DFT results

Crystal	Space group	Case	Functional	Remark	Result
La2RuAlO6	I4/m	-	GGA-PBE	-	total magnetic moment per atom 0.10 μB/atom
Mo3WTe8	Imm2, No. 44	-	DFT-LDA	doubtful	CBM effective mass 0.55 m0
InS	-	two-dimensional (2D) nanosheet, with the lattice vectors of InSe	GGA-PBEsol	-	electron affinity χ 4.94 eV
Ga4Sb3Bi	P-4m2, No. 115	-	rev-vdW-DF2	doubtful: it includes the strain energy of another functional's geometry	enthalpy of formation -0.09 eV per atom